Calculated properties

| crystal | space group | case | method | work function [eV] | expt. |
|---|---|---|---|---|---|
| Au | - | (001) surface slab, thickness ≈ 10 Å, Cu substituted for the outermost Au | DFT (PBE) | 4.2 | - |
| NiAs-type MoN | P63/mmc | (10-10) surface, 7.5 Å film | DFT (PBEsol) | 4.2 | MoN (phase not stated): work function = 5.33 eV (capacitor top electrode material) |